DFT results

When a vacancy–Si defect pair (Va(O)–Si(Zr)) in monoclinic ZrO2 in P21/c (C1-symmetric defect at the 3-fold O site, q = -1) is calculated with r2SCAN meta-GGA, the ⟨d(Si–O)⟩ over 2 O neighbors of the defect Si is 1.705 angstrom and the total spin magnetic moment is 1 μ_B. When the ligand transfer F* + TiCl4 → Cl* + TiFCl3, which hands Cl to a top Hf atom (originally bonded to 5 F and 3 O) on m-HfO2(-111) fluorinated to 18.3 F per nm² (1.31 nm² surface cell) is calculated with ωB97M-V//r2SCAN+rVV10 (remark: not checked against measurements; the ligand ends on another atom; the starting site has a lower form; the surface is metastable, as it has a lower form), the reaction energy from the deepest bound state found to the separated products is 1.33 eV. We ran rev-vdW-DF2 on the band of the bend of OH bonded to Si (mixed with the Si-O stretch of OH bonded to Si; motion of the slab's own bonds; 5 modes per cell) at the reacting site after the step O-HfCl3* + Me2NNH2 → O-HfCl2(NHNMe2)* + HCl (earlier: HfCl4 binds at O-H and loses Cl as HCl) on hydroxylated (101) face of α-cristobalite SiO2 with 4.9 OH nm⁻² present as single silanols (cell area 1.6 nm²) (remark: not checked against measurements; the product may have lower forms) and found that its IIR per cell (E ⊥ surface) is 320 km/mol. When MoI4 adsorbed on Mo(110) precovered with 10.7 CO per nm² (1.12 nm² cell) is calculated with r2SCAN+rVV10//rev-vdW-DF2 (remark: the same calculation in rev-vdW-DF2 missed its lab check on clean surfaces; an adsorbed state may be short-lived; it may split as it lands; a ligand has nearly left the adsorbed molecule), the adsorption energy E_ads (negative = bound) is -1.32 eV.